Calculated properties

[DFT (r2SCAN)] Mg4SSe2Te (Cm): mean distance d_avg of the 4 nearest atoms from the Mg site = 2.599 Å
[DFT (r2SCAN)] monoclinic ordered MgS₀.₅Se₀.₅ (Cm): mean distance d_avg of the 4 nearest atoms from the Mg site = 2.510 Å
[DFT (r2SCAN)] monoclinic ordered MgS₀.₅Te₀.₅ (Cm): mean distance d_avg of the 4 nearest atoms from the Mg site = 2.628 Å
[DFT (PBE)] monoclinic HgMg₂O₃ (Cm): mean distance d_avg of the 4 nearest atoms from the Mg site = 2.006 Å